{"formula": "tetragonal palladium bismuth selenide Pd₆BiSe₂", "sg": "#107", "xc": "r²SCAN", "σ_abs/V for a small spherical nanoparticle in water at λ = 400–700 nm [μm²/μm³]": 22, "σ_abs/V for a small spherical nanoparticle in water at λ = 700–1350 nm [μm²/μm³]": 5.2}